{"formula": "SnAl₅CaBa₄", "sg": "P6̄m2", "case": "neutral missing barium atom (14-fold site), periodic cell with 33 atoms", "xc": "PBEsol", "density of states within about 0.4 eV of the Fermi level [states/eV per atom]": 0.481}
{"formula": "Cu₃Zr", "sg": "P6₃/mmc", "xc": "PBEsol", "calculated band gap [eV]": 0.00}